Calculated properties

Within PBEsol + Landauer transport, the bcc Mo Σ13(431)[-111] symmetric tilt GB with H solute (solute in interstitial positions, 3.95 per nm² of boundary area) (remark: the same calculation in r2SCAN missed its lab check on pure metals' clean boundaries; may not be converged) is found to have a solute contribution to the specific grain boundary resistance of -0.028 fΩ m², an area-normalized resistance of 0.743 fΩ m², a mean electron reflectance of 47.6 % and an area-normalised Landauer conductance, G/A of 0.6411 ×10¹⁵ S/m².

Within r2SCAN + Landauer transport, interstitially dissolved oxygen at the asymmetric 64° boundary between (8 -9 1 12) and (3 2 -5 -18) facing planes in hcp ruthenium (site no. 47 of 159 in order of increasing energy from a machine-learning potential, 0.8 solutes per nm²) (remark: this method missed its lab check on pure metals' clean boundaries) is found to have a solute contribution to the specific grain boundary resistance of 0.023 fΩ m², an area-normalized resistance of 0.715 fΩ m², an average electron reflection coefficient, incident from the (8 -9 1 12) grain of 54.3 %, an average electron reflection coefficient, incident from the (3 2 -5 -18) grain of 56.2 % and an area-normalised Landauer conductance, G/A of 0.7727 ×10¹⁵ S/m².

H at the Σ17 (410)[001] symmetric tilt grain boundary in fcc Cu (solute in interstitial positions, 3.79 per nm² of boundary area) was studied in r2SCAN + Landauer transport (remark: this method missed its lab check on pure metals' clean boundaries; may not be converged), where its solute contribution to the specific grain boundary resistance equals 0.074 fΩ m², its area-normalized resistance equals 0.203 fΩ m², its mean electron reflectance equals 18.8 % and its area-normalised Landauer conductance, G/A equals 0.9227 ×10¹⁵ S/m².